First-principles data

Within PBEsol, In2NbHf5 (space group I4/mmm, no. 139) is found to have a formation energy from the elements of -0.08 eV/atom.
ZnCd3S3Te (space group R3m, no. 160) was studied in PBEsol+D3(BJ) (remark: doubtful: it includes the strain energy of another functional's geometry), where its formation energy from the elements equals -0.53 eV/atom.
Within AM05, VMoGe4 (space group Cmme) (remark: doubtful: it includes the strain energy of another functional's geometry) is found to have a formation energy from the elements of -0.25 eV/atom.
ε-Fe2N-type ditungsten carbide was studied in r2SCAN, where its formation energy from the elements equals -0.03 eV/atom. Experimentally, W2C (hexagonal) has a formation enthalpy of -26.4 kJ/mol (298 K).